Simulation summary

According to HSE06, a complex of a C-for-O substitution and a F-for-O substitution in monoclinic ZrO₂ [No. 14] (charge 0, spin 1/2, on the O site with 4 Zr at a mean 2.21 Å and the O site with 3 Zr at a mean 2.09 Å, about C1 symmetry, nucleus: Zr with 6 O at 2.07 to 2.33 Å and 1 C at 2.20 Å, 2.2 Å from the atom with the most spin) (remark: this charge is never the stable one; the isotropic part lacks core polarization) has a ⁹¹Zr anisotropic hyperfine coupling constant b (A∥ = a + 2b) of -2.64 MHz.